DFT results

According to r²SCAN, a Mn₂AsTe(0001) slab in No. 187 has a WF of 4.99 eV.

At the r2SCAN+U level, CuMg₄Ni₃O₈ in No. 12 shows a ΔH_f of -2.06 eV/atom.

According to r²SCAN, CaMnTiN₃ in No. 129 has an average volume per atom of 13.1 Å^3/atom.

According to r²SCAN, Fe₅Co₂Al₇ in No. 65 has a modulus of rigidity (G) of 98 GPa and an E-modulus of 241 GPa.

At the r2SCAN+rVV10 level, a SnSe₂(302) slab in No. 205 shows a γ_surf of 0.23 J/m^2.

According to r²SCAN, Al₂WO₆ in No. 136 (spin-restricted) has an average volume per atom of 9.6 Å^3/atom.

According to r²SCAN, LaZnO2 in P4mm has a volumetric mass density of 6.72 g/cc, an E_hull (compound itself excluded from the hull) of 66 meV atom⁻¹, a crystal binding energy relative to isolated atoms of 5.42 eV/atom and a DOS at the Fermi level of 0.04 per eV per atom.

At the r2SCAN+U level, Sr2VO4 in I4/mmm shows a ΔH_f of -3.01 eV/atom.

According to r²SCAN, CsFe₂P₄ in No. 139 has a frequency of the softest optical mode at the Brillouin-zone center of 105 cm-1 and a highest Γ-point phonon frequency without LO–TO splitting of 364 cm-1.

At the r²SCAN level, Nb₂Mn in No. 140 shows a modulus of rigidity (G) of 47 GPa and an E-modulus of 128 GPa.

According to r²SCAN, PbPtO2 in Imma has a modulus of rigidity (G) of 23 GPa and an E-modulus of 64 GPa.

At the r²SCAN level, the (010) surface of Mn4SiB2 in Cmmm shows a γ_surf of 1.75 J/m^2.

At the r2SCAN+U level, Li₅Fe₇O₃F₁₃ in No. 1 shows a ΔH_f of -2.47 eV/atom.

At the AFQMC on cohesion (against r2SCAN) level, ZnZrN₂ in No. 186 shows an auxiliary-field quantum Monte Carlo correction to the cohesive energy of 0.12 eV/atom.

According to r²SCAN, a Ca₄Mg₃H₁₄(101̄0) slab in No. 189 has a γ_surf of 0.66 J/m^2.

At the r²SCAN level, CuSc₂O₄ in No. 11 shows a largest atomic magnetic moment of 0.64 μ_B, a saturation magnetisation μ_0M_s of 0.00 T and an energy of the lowest non-ferromagnetic order relative to the ferromagnetic state of -15 meV per magnetic atom.

At the r²SCAN level, FeNi₄AsTe₂ in No. 7 shows a largest atomic magnetic moment of 3.23 μ_B, a saturation magnetisation μ_0M_s of 0.00 T, an abs(P(E_F)) of 0.00 % and an energy of the lowest non-ferromagnetic order relative to the ferromagnetic state of -121 meV per magnetic atom.

At the HSE level, CuCo(SCN)₄ in No. 10 shows a theoretical VBM–CBM gap of 0.98 eV.

According to r²SCAN, BiOF in P42/m has an ε_∞ (r2SCAN) of 3.72.

At the r2SCAN+rVV10 level, the (100) surface of BiAl3Te3 in C2221 shows a γ_surf of 0.55 J/m^2.

At the r2SCAN+U level, YWO4 in Cmmm shows a total magnetic moment per atom of 0.00 μB/atom.

According to r²SCAN, PbIn₂S₄ in No. 63 has a ΔH_f of -0.72 eV/atom.

According to r²SCAN, Li₃Y₂InF₁₂ in No. 15 has a total magnetic moment per atom of 0.00 μB/atom.

At the r2SCAN+rVV10 level, Al2Se3 in Cc (no spin) shows a volumetric mass density of 3.90 g/cc and a crystal binding energy relative to isolated atoms of 4.11 eV/atom. When Al2Se3 (monoclinic, Cc) is measured, the density is 3.91 g/cm³. When Al2Se3 (phase not stated) is measured, the cohesive energy is 3.93 eV per atom (heats of formation).